r²SCAN with spin–orbit coupling run on ordered K2Se0.5S0.5 [R-3m, #166] finished: r2SCAN gap with the coupling = 2.56 eV
DFT-HSE06 run on ordered Na0.75Li0.25AgF2 [C2/m, #12] finished: calculated band gap with spin-orbit coupling = 3.16 eV
r²SCAN+U+rVV10 run on Cs4MnGe3Br12 [Im-3m, #229] finished: distance to the next valence band of its spin = 0.49 eV
r²SCAN+rVV10 run on AcNpN2I [P21/m] finished: net moment = 0.00 μB/atom